Computed values

formula & space group & method & result \\
\hline
Pt$_6$Rh$_5$W & #71 & r²SCAN & mean Bader charge (W) 1.40 e; mean Bader charge (Rh) 0.09 e; mean Bader charge (Pt) -0.31 e \\
SrGeV$_2$O$_8$ & #12 & r²SCAN & mean Bader charge (Sr) 1.71 e; mean Bader charge (Ge) 2.62 e; mean Bader charge (V) 2.28 e; mean Bader charge (O) -1.11 e \\
AlMg$_4$La$_5$ & #123 & r²SCAN & mean Bader charge (La) 0.75 e; mean Bader charge (Mg) -0.58 e; mean Bader charge (Al) -1.43 e \\
Pd$_2$Sc$_3$Si$_3$ & #63 & r²SCAN & mean Bader charge (Sc) 1.58 e; mean Bader charge (Pd) -1.24 e; mean Bader charge (Si) -0.75 e \\
ZnAg$_2$F$_5$ & #9 & r²SCAN & mean Bader charge (Ag) 1.05 e; mean Bader charge (Zn) 1.52 e; mean Bader charge (F) -0.72 e \\
CrBeLa$_3$S$_7$ & #173 & r²SCAN & mean Bader charge (La) 1.95 e; mean Bader charge (Be) 1.68 e; mean Bader charge (Cr) 1.37 e; mean Bader charge (S) -1.27 e \\
Mg5MnAg6 & Immm & r²SCAN & mean Bader charge (Mg) 1.56 e; mean Bader charge (Mn) 0.61 e; mean Bader charge (Ag) -1.40 e \\
Cu$_3$Ca$_2$ & #71 & r²SCAN & mean Bader charge (Ca) 1.29 e; mean Bader charge (Cu) -0.86 e \\
MnBi$_4$Te$_7$ & #12 & r2SCAN+rVV10 & mean Bader charge (Bi) 0.80 e; mean Bader charge (Mn) 1.00 e; mean Bader charge (Te) -0.60 e \\
zirconium monosilicide & #62 & r²SCAN & mean Bader charge (Zr) 1.33 e; mean Bader charge (Si) -1.33 e \\
Ba7In2P2 & Cmmm & r²SCAN & mean Bader charge (Ba) 1.05 e; mean Bader charge (In) -1.70 e; mean Bader charge (P) -1.97 e \\
Hf$_3$Ag$_3$S$_8$ & #166 & r²SCAN & mean Bader charge (Ag) 0.54 e; mean Bader charge (Hf) 2.26 e; mean Bader charge (S) -1.05 e \\
Ga$_3$RuSr & #12 & r²SCAN & mean Bader charge (Sr) 1.33 e; mean Bader charge (Ru) -0.94 e; mean Bader charge (Ga) -0.13 e \\
Mg2Rh9Ir & P4/mmm & r²SCAN & mean Bader charge (Mg) 1.62 e; mean Bader charge (Rh) -0.35 e; mean Bader charge (Ir) -0.10 e \\
SnGaAg & #129 & r²SCAN & mean Bader charge (Ag) -0.38 e; mean Bader charge (Ga) 0.18 e; mean Bader charge (Sn) 0.20 e \\
V3Sb(PO4)4 & Pm & r2SCAN+U & mean Bader charge (V) 2.04 e; mean Bader charge (Sb) 2.15 e; mean Bader charge (P) 3.87 e; mean Bader charge (O) -1.49 e \\
β-tellurium dioxide & - & r2SCAN+rVV10 & mean Bader charge (Te) 2.46 e; mean Bader charge (O) -1.23 e \\
Cs6SCl2 & Pnnm & r2SCAN+rVV10 & mean Bader charge (Cs) 0.55 e; mean Bader charge (S) -1.51 e; mean Bader charge (Cl) -0.90 e \\
kesterite Cu2ZnGeS4 & I-4 & r²SCAN & mean Bader charge (Cu) 0.54 e; mean Bader charge (Zn) 0.95 e; mean Bader charge (Ge) 1.36 e; mean Bader charge (S) -0.85 e \\
Sr$_3$SbO$_6$ & #148 & r²SCAN & mean Bader charge (Sr) 1.61 e; mean Bader charge (Sb) 3.04 e; mean Bader charge (O) -1.31 e \\
MgLiF$_3$ & #161 & r²SCAN & mean Bader charge (Li) 0.92 e; mean Bader charge (Mg) 1.79 e; mean Bader charge (F) -0.90 e \\
Pd$_2$Ca$_2$Sr$_3$ & #12 & r²SCAN & mean Bader charge (Sr) 1.04 e; mean Bader charge (Ca) 0.92 e; mean Bader charge (Pd) -2.48 e \\
C13H10INO4 & P-1 & r2SCAN+rVV10 & mean Bader charge (C) 0.38 e; mean Bader charge (H) 0.09 e; mean Bader charge (O) -1.19 e; mean Bader charge (N) -1.27 e; mean Bader charge (I) 0.19 e \\
TlBiSe$_2$O$_8$ & #148 & r²SCAN & mean Bader charge (Tl) 0.87 e; mean Bader charge (Bi) 2.17 e; mean Bader charge (Se) 2.95 e; mean Bader charge (O) -1.12 e \\